DFT results

oxygen on Al(111) at +8% strain
functional: PET-MAD (a learned potential)
adsorption energy of oxygen at a coverage of 1/4 ML: -5.36 eV
adsorption energy E_ads of the O added between 1/4 and 1/2 ML: -5.81 eV
adsorption energy E_ads of the O added between 1/2 and 1 ML: -6.43 eV
ν(O–surface) at 1/4 ML coverage: 349 1/cm